Computed values

According to DFT-PBEsol, ZrPtGe(1 1 0) (space group F-43m) (6.5 Å film) has a surface energy of 2.12 J/m2.

At the DFT-PBE level, Mo4Re(1 0 0) (space group C2/m) (6.4 Å film) (remark: doubtful: it includes the strain energy of another functional's geometry) shows a surface energy of 3.14 J/m2.

At the DFT-PBE level, FeNiB2(1 0 0) (space group Pmn21) (6.1 Å film) (remark: doubtful: it includes the strain energy of another functional's geometry) shows a surface energy of 2.99 J/m2.

At the DFT-PBEsol level, ordered InP0.2As0.8(11-20) (space group R3m) (4.3 Å film) shows a surface energy of 0.46 J/m2.

According to DFT-PBEsol, a (11-20)-oriented surface of TiP (titanium monophosphide) (space group P63/mmc) (8.6 Å film) has a surface energy of 1.98 J/m2.

According to DFT (LDA), TiTaNbC3(1 1 0) (space group I4mm) (6.7 Å film) (remark: doubtful: it includes the strain energy of another functional's geometry) has a surface energy of 2.02 J/m2.

According to PET-OMat-S (machine-learned potential), trigonal tellurium(0001) (space group P3121) (15.9 Å film) has a surface energy of 0.37 J/m2.

According to DFT-PBE, ordered Cd0.2Zn0.8S(1 0 0) (space group I-4m2) (7.8 Å film) has a surface energy of 0.39 J/m2.

At the DFT (LDA) level, wurtzite magnesia(11-20) (space group P63mc) (13.2 Å film) (remark: doubtful: it includes the strain energy of another functional's geometry) shows a surface energy of 1.73 J/m2. Experimentally, MgO (Fm-3m) has a mean surface energy of 1 J/m² (298 K, in vacuum or inert gas).

At the DFT-PBEsol level, zinc-blende gallium(III) phosphide(1 1 0) (15.4 Å film) shows a surface energy of 0.89 J/m2. As measured, it has a surface energy of 1.9 J/m² (zinc-blende, (110) face).

At the r2SCAN+rVV10 level, L21 VMn2Al(1 1 0) (8.2 Å film) (remark: doubtful: it includes the strain energy of another functional's geometry) shows a surface energy of 2.21 J/m2.

At the SevenNet-0+D3(BJ) (machine-learned potential) level, a (1 1 0)-oriented surface of orthorhombic tridymite (silicon dioxide) (space group C2221) (4.4 Å film) shows a surface energy of 0.66 J/m2. As measured, SiO2 (amorphous) has a mean surface energy of 0.26 J/m² (296 K, total surface energy (enthalpy), heat of solution).